low-density amorphous InGaZnO4 (4.75 g/cm³), In atom (with a share of the trapped electrons; neighbours O at 2.10, 2.14, 2.33 and 2.48 Å; nearest metal Zn at 2.66 Å; 2.98 Å from the defect) at interstitial H (charge -1; as a hydroxyl; nearest metals Zn at 2.5 Å, In at 2.6 Å, Zn at 2.6 Å, In at 3.0 Å and Zn at 3.0 Å) | r2SCAN ΔSCF (remark: not checked against measurements; a learned potential made the glass; it may ionize in a larger cell; metals trap two of the electrons, and in HSE06 such forms are almost never as stable as charge +1; without the cell's charged background, about 0.2 eV higher per unit of positive charge) | core-level In 3d binding-energy shift (relative to its element's mean in the defect-free film): -0.91 eV